Crystal	Space group	System	Functional	Remark	Result
(010) SrMg2Ag surface	#63	-	RPBE	-	ΔE_H (RPBE) -0.378 eV; RPBE adsorption energy of CO -0.51 eV; difference in adsorption energy (H minus CO) calculated with the RPBE functional 0.13 eV
(103) LaMn2Ge2 surface	#139	-	RPBE	-	ΔE_H (RPBE) 0.03 eV; ΔE_S (RPBE) -1.44 eV; RPBE adsorption energy difference E_ads(H) − E_ads(S) 1.47 eV
YZr3N4	Pm-3m	(100) surface	RPBE	-	ΔE_H (RPBE) -0.318 eV
(201) La2Pd2In surface	#127	-	RPBE	-	ΔE_H (RPBE) -0.26 eV
(001) Mn4Co5Ga surface	#123	-	RPBE	-	ΔE_H (RPBE) -0.36 eV; ΔE_N (RPBE) -0.72 eV; RPBE adsorption energy difference E_ads(H) − E_ads(N) 0.37 eV
(001) TiTaN surface	#129	slab: large	RPBE	-	ΔE_H (RPBE) 0.47 eV; RPBE adsorption energy of OH -0.607 eV; difference in adsorption energy (H minus OH) calculated with the RPBE functional 1.08 eV
(001) Ag2MgGeTe4 surface	#121	-	RPBE	-	ΔE_H (RPBE) 0.85 eV
CeGeSi	I41md	(105) surface	RPBE	-	ΔE_H (RPBE) -0.05 eV
(110) BaCuAgBiSb surface	#129	-	RPBE	relaxed again to a volume 8% larger than its try's	ΔE_H (RPBE) 0.28 eV; ΔE_S (RPBE) -0.81 eV; RPBE adsorption energy difference E_ads(H) − E_ads(S) 1.08 eV
(301) LiAu6Zn2 surface	#136	-	RPBE	-	ΔE_H (RPBE) 0.25 eV
(211) YCu4P2 surface	#136	-	RPBE	-	ΔE_H (RPBE) -0.40 eV
(103) DyNi2Si2 surface	#139	-	RPBE	-	ΔE_H (RPBE) -0.27 eV; ΔE_S (RPBE) -1.97 eV; RPBE adsorption energy difference E_ads(H) − E_ads(S) 1.70 eV
Ca3Ni2In3	C2/m	(001) surface, slab: large	RPBE	-	ΔE_H (RPBE) -0.449 eV
(110) Fe3PdAs8 surface	#10	-	RPBE	-	ΔE_H (RPBE) -0.11 eV; RPBE adsorption energy of OH 0.20 eV; difference in adsorption energy (H minus OH) calculated with the RPBE functional -0.31 eV
Y3PdSi3	C2/m	(20-1) surface	RPBE	-	ΔE_H (RPBE) -0.35 eV
(010) NiP surface	#61	-	RPBE	-	ΔE_H (RPBE) -0.12 eV; ΔE_S (RPBE) 0.05 eV; RPBE adsorption energy difference E_ads(H) − E_ads(S) -0.17 eV
(010) SmIrIn2 surface	#63	-	RPBE	-	ΔE_H (RPBE) -0.17 eV; RPBE adsorption energy of OH -1.19 eV; difference in adsorption energy (H minus OH) calculated with the RPBE functional 1.02 eV
(001) HfPd6Ge surface	#123	-	RPBE	-	ΔE_H (RPBE) -0.18 eV; ΔE_S (RPBE) -1.50 eV; RPBE adsorption energy difference E_ads(H) − E_ads(S) 1.33 eV
(110) Fe8Al surface	#139	-	RPBE	-	ΔE_H (RPBE) -0.605 eV; RPBE adsorption energy of CO -1.61 eV; difference in adsorption energy (H minus CO) calculated with the RPBE functional 1.01 eV
(10-1) TiTa2C2 surface	#15	-	RPBE	-	ΔE_H (RPBE) -0.884 eV
(102) CdIn2GeAs4 surface	#82	-	RPBE	relaxed again to a volume 9% larger than its try's	ΔE_H (RPBE) 0.24 eV
Heusler Cu2TiIn	Fm-3m	(110) surface	RPBE	-	ΔE_H (RPBE) -0.49 eV; RPBE adsorption energy of OH -1.176 eV; difference in adsorption energy (H minus OH) calculated with the RPBE functional 0.69 eV
(211) anti-Th3P4-type La4Sb3 surface	-	slab: large	RPBE	-	ΔE_H (RPBE) -0.775 eV; RPBE adsorption energy of CO -2.44 eV; difference in adsorption energy (H minus CO) calculated with the RPBE functional 1.67 eV
(130) Rh2HfSi surface	#63	-	RPBE	-	ΔE_H (RPBE) -0.652 eV; RPBE adsorption energy of CO -1.67 eV; difference in adsorption energy (H minus CO) calculated with the RPBE functional 1.02 eV